[B1WC] ordered Hg₀.₂₅Cd₀.₇₅Se₀.₂₅Te₀.₇₅ [P3m1]: theoretical smallest direct gap = 0.762 eV